DFT results

When lithium metaborate in Pnma is calculated with DFT-r2SCAN, the net magnetic moment μ is 0.00 Bohr magnetons per atom.